Simulation summary

Calculations on the F_O-v_O associate in o-HfO₂ (#29) (charge 0, spin 1/2, on the O site with 3 Hf at a mean 2.10 Å and the O site with 4 Hf at a mean 2.18 Å, about C1 symmetry, nucleus: Hf with 6 O at 2.06 to 2.22 Å, 3.25 Å from the atom with the most spin) with HSE (remark: hardly checked against measurements for such a metal; the electron may be partly the host's own; the orbital term is left out, and may be large; the isotropic part lacks core polarization) yield an isotropic ¹⁷⁷Hf hyperfine coupling a of -5.16 MHz and an axial ¹⁷⁷Hf hyperfine coupling b (A∥ = a + 2b) of 5.57 MHz.